Calculated properties

With r2SCAN+U, we obtain for BaFe2TiO6 [R-3m] a density of 4.91 g/cm³ and an energy above competing phases of 267 meV/atom. With DFT-r2SCAN, we obtain for NiZrN2 [R-3m] a formation energy of -0.94 eV/atom. With DFT-r2SCAN, we obtain for La2TiO5 [C2/m] a density of 5.61 g/cm³ and a cohesive energy of 6.98 eV/atom. In experiments on La2TiO5 (Pnma), the density is 5500 kg/m³. With DFT-r2SCAN, we obtain for Ti2FeRh2Sn2 [R3m] a formation energy of -0.59 eV/atom. With DFT-r2SCAN, we obtain for CaTi4O9 [P4/n] a density of 3.66 g/cm³, an energy above competing phases of 114 meV/atom and a cohesive energy of 6.57 eV/atom. With r2SCAN+U with spin-orbit coupling, we obtain for MnPoO3 [Pnma] a canting angle of 1.70 ° and a weak moment per magnetic atom of 0.142 μB. With r2SCAN+rVV10, we obtain for NbCo2As3 [C2/m] a magnetic moment of 0.00 μB/atom. Calculations on GaSn3As5 [C222] with r2SCAN+rVV10 yield a formation energy of -0.13 eV/atom. Calculations on Cu4NiO5 [C2/c] with r2SCAN+U yield a largest atomic moment of 1.63 μB, a magnetisation of 0.00 T and a lead of parallel spins over the best other order of -11 meV per magnetic atom. With r2SCAN+U, we obtain for SrTi3O4 [P21/m] a largest atomic moment of 0.43 μB, a magnetisation of 0.00 T and a lead of parallel spins over the best other order of -3 meV per magnetic atom. With band alignment (HSE06, as a correction to r2SCAN), we obtain for the (001) surface of Ta3N3SeS2 [Pmmn] (atoms: as cut, against: water) a margin for making hydrogen at pH 7 by HSE06 of -1.54 eV, a margin for making oxygen at pH 7 by HSE06 of 1.74 eV and a limiting margin for splitting neutral water by HSE06 of -1.54 eV. With DFT-r2SCAN, we obtain for MgFeAg2 [Pmma] a density of 7.54 g/cm³, an energy above competing phases of 73 meV/atom, a cohesive energy of 3.07 eV/atom and a states at Fermi level of 0.39 per eV per atom. Calculations on the (010) surface plane of Sc6Hf2H15 [Imm2] with DFT-r2SCAN yield a work function of 2.51 eV. Calculations on InTi2RuO5 [C2/m] with r2SCAN+U yield a density of 6.16 g/cm³ and an energy above competing phases of 289 meV/atom. With PBEsol+DMFT at 600 K with a fixed double counting, paramagnetic, we obtain for CdTi2Te4 [Fd-3m] (double counting: fixed, bands: pbesol, kelvin: 600) a paramagnet's gap by DMFT of 0.0 eV, a mass enhancement by DMFT of 2.33, an electronic heat capacity coefficient γ by DMFT, per formula unit of 67.3 mJ/(mol K²), a paramagnet's largest lasting local moment along one axis by DMFT of 0.89 μB and a largest instantaneous local moment along one axis by DMFT of 1.65 μB. With r2SCAN+U, we obtain for YMnInO5 [C2/m] a calculated band gap of 1.59 eV. With DFT-r2SCAN, we obtain for Nd2InGe2 [P4/mbm] (remark: 4f moments left out) a magnetic moment of 0.00 μB/atom. Calculations on the (211) surface of SrAgCuSiSe4 [I-4] with r2SCAN+rVV10 yield a surface energy of 0.55 J/m2. With DFT-r2SCAN, we obtain for NbWCo2 [P4/nmm] a magnetic moment of 0.06 μB/atom. Calculations on MoNi3P5 [Pmn21] with r2SCAN+rVV10 yield a calculated band gap of 0.00 eV. With DFT-r2SCAN, we obtain for Mn2CrTeS2 [Ibam] a density of 4.32 g/cm³ and a cohesive energy of 3.82 eV/atom. Calculations on ScMnAu4 [P4/mmm] with DFT-r2SCAN yield a volume of 17.6 Å³/atom. Calculations on Ge2ReO6 [P-31m] with DFT-r2SCAN yield a volume of 9.9 Å³/atom. With DFT-r2SCAN, we obtain for double perovskite Ba2MgMoO6 a magnetic moment of 0.00 μB/atom.